First-principles data

crystal  space group  case  method  remark  result
hafnium metal  P6_3/mmc, #194  vacancy-trapped chlorine, equilibrium vacancies, 1 bar HCl + 1 bar H2, compound formation excluded  r2SCAN+rVV10 on rescaled r2SCAN geometries  not checked against measurements  log₁₀ solubility of Cl (Cl/host atomic ratio) at 100 °C -25.0; log₁₀ solubility of Cl (Cl/host atomic ratio) at 400 °C -15.7; log₁₀ solubility of Cl (Cl/host atomic ratio) at 800 °C -11.3
reaction Al(iPr-amd)* → Al* + iPr-amd* on Al-terminated Ni2Al3(10-11)  -  iPr-amd: N,N'-diisopropylacetamidinate  rev-vdW-DF2  DFT didn't follow the whole path  breaking Al-N bond distance at the TS 2.50 Å; magnitude of the imaginary vibrational wavenumber at the saddle point, slab kept rigid 78 cm⁻¹; transition-state net Bader charge of the adsorbate -1.03 e; zero-point energy contribution to the forward activation barrier 0.03 eV
the reaction Al(N(CH3)3)* → Al* + N(CH3)3* on Al-terminated D023-ZrAl3(110)  -  -  harmonic transition-state theory on r2SCAN+rVV10//rev-vdW-DF2  the same calculation in rev-vdW-DF2 missed its lab check on barriers  log10 of the rate constant of the forward reaction in s⁻¹ at 200 °C 7.6; log10 of the rate constant of the forward reaction in s⁻¹ at 300 °C 8.6; log10 of the rate constant of the forward reaction in s⁻¹ at 400 °C 9.3; common logarithm of the rate constant of the back reaction in s⁻¹ per site, at 300 °C and unit coverages 6.3
columbium carbide  Fm-3m, #225  oxygen trapped by the niobium vacancy, 5-fold Nb-coordinated O, matrix C moved away from the lattice positions  r2SCAN  -  O Bader charge -1.35 e; V_Bader(O) 11.5 Å^3
Ge substituting for Rh at the Σ3 (112)[1-10] symmetric tilt grain boundary in RhAl with the CsCl structure  -  most stable site, solute coverage of 1 atom per 0.87 nm²  r2SCAN  -  shortest Ge-Rh distance from the solute 2.48 Å; shortest Ge-Al distance from the solute 2.67 Å; Bader charge of the Ge solute -0.85 e; atomic volume of the Ge solute (Voronoi) 14.5 Å^3
α-Al2O3  R-3c  Ga on Al's site next to interstitial Cu, charge 0, spin 1/2, about C3 symmetry, nucleus: O with 4 Al at 1.81 to 1.99 Å, 4.33 Å from the atom with the most spin, mean of 3 alike  r2SCAN on HSE06 geometries  this charge is never the stable one; in a test radical the isotropic part was over 25% off the all-electron value  isotropic ¹⁷O hyperfine constant A_iso -7.94 MHz; ¹⁷O dipolar hyperfine coupling T (A∥ = a_iso + 2T) -0.77 MHz
zinc monoxide  -  point defect Pt_Zn, defect charge -1, spin moment 1 μB, off-site Pt configuration, n_def = 1×10²⁰ cm⁻³, scattering by free carriers excluded  PBEsol (partly with r2SCAN force constants) + T-matrix and Boltzmann transport  the same calculation in r2SCAN missed its lab check on dopants that give free carriers; the defect's scattering is probably a little low; leaves out scattering by the defect's spin or reorientation  300 K lattice thermal conductivity k⊥c 17.4 W/mK; κph(300 K) along c 22.5 W/mK
Co diffusion along the coincidence interface of Cu(111) with N-terminated TiN(111)  -  matched at 4:3 surface cells, rotated by 30°, TiN strained by -2.4% and -2.4%  r2SCAN  this method missed its lab check; an idealized interface  energy barrier for migration along [-101] of the pair formed by Co on a Cu site and a Cu vacancy 0.80 eV; energy barrier for migration along [1-21] of the pair formed by Co on a Cu site and a Cu vacancy 0.80 eV